compound	space group	system	method	remark	result
orthorhombic AuRhLa2	Amm2	-	DFT (PBEsol)	-	lowest optical phonon frequency at Γ (imaginary shown as negative) 65.10 cm^-1
rhombohedral Ir3Sr2Ge	R-3m	-	DFT (PBEsol)	-	lowest optical phonon frequency at Γ (imaginary shown as negative) -55.46 cm^-1
tetragonal Na3AsSe4	I-42m	on the lattice of Na3SbSe4	DFT (r2SCAN)	-	lowest optical phonon frequency at Γ (imaginary shown as negative) 36.92 cm^-1; one-third of the trace of the high-frequency dielectric tensor 3.790; isotropically averaged refractive index n(λ → ∞) 1.947
monoclinic In2YTe2S2	Cm	-	PET-OMAD-S (machine-learned potential)	-	lowest optical phonon frequency at Γ (imaginary shown as negative) 15.49 cm^-1
tetragonal AgIrTi2	P4/mmm	-	DFT (PBEsol)	-	lowest optical phonon frequency at Γ (imaginary shown as negative) -90.00 cm^-1
tetragonal cadmium diarsenide (CdAs2)	I4122	-	DFT (PBEsol)	-	lowest optical phonon frequency at Γ (imaginary shown as negative) 47.45 cm^-1
rhombohedral AgBa2As	R-3m	-	DFT (PBEsol)	-	lowest optical phonon frequency at Γ (imaginary shown as negative) 57.92 cm^-1
trigonal Ga4P2AsSb	P3m1	-	GFN1-xTB (tight binding)	-	lowest optical phonon frequency at Γ (imaginary shown as negative) 30.65 cm^-1
orthorhombic Mo3Nb	Immm	at 8 GPa	DFT (r2SCAN)	-	lowest optical phonon frequency at Γ (imaginary shown as negative) 185.4 cm^-1
rhombohedral Al2AsSb	R3m	+0.5% uniaxial strain along [11-20]	DFT (r2SCAN)	-	lowest optical phonon frequency at Γ (imaginary shown as negative) 64.62 cm^-1; lattice thermal conductivity (κxx + κyy + κzz)/3 at 300 K 46.09 W/(m·K); 300 K lattice thermal conductivity (LTC) transverse to the c axis 49.23 W/(m·K); c-axis component of the lattice thermal conductivity tensor at 300 K 39.79 W/(m·K); mean phonon thermal conductivity κph at 300 K, excluding phonon-isotope scattering 47.20 W/(m·K)
monoclinic PbAuCl3	Pm	on the lattice of AgPbCl3	DFT (r2SCAN)	-	lowest optical phonon frequency at Γ (imaginary shown as negative) 44.66 cm^-1; one-third of the trace of the high-frequency dielectric tensor 3.512; isotropically averaged refractive index n(λ → ∞) 1.874
cubic CuRuP	F-43m	-	hybrid DFT (HSE06)	-	lowest optical phonon frequency at Γ (imaginary shown as negative) 221.5 cm^-1
hcp cobalt	P63/mmc	+2% uniaxial strain along [1-100]	DFT (r2SCAN)	doubtful: the result may have an error that comes from the set-up or the analysis	lowest optical phonon frequency at Γ (imaginary shown as negative) -266.9 cm^-1
orthorhombic NiMo	Pmma	on the lattice of MoIr	DFT (PBEsol)	-	lowest optical phonon frequency at Γ (imaginary shown as negative) 51.99 cm^-1
trigonal Cu2Ag2LaMg	P-3m1	-	DFT (r2SCAN)	-	lowest optical phonon frequency at Γ (imaginary shown as negative) 64.15 cm^-1
monoclinic In3SbS3	Cm	-	DFT (r2SCAN)	-	lowest optical phonon frequency at Γ (imaginary shown as negative) 24.89 cm^-1